crystal & space group & case & theory & remark & total-energy difference E − E_I4/mcm [meV per atom] \\
\hline
TlSe-type In$_{0.5}$Ga$_{0.5}$Se & #140 & I4cm starting geometry & DFT (LDA) & doubtful: it includes the strain energy of another functional's geometry & -42.92 \\
SiS2 & Pa-3 & - & r²SCAN+D3(BJ) & - & 506.8 \\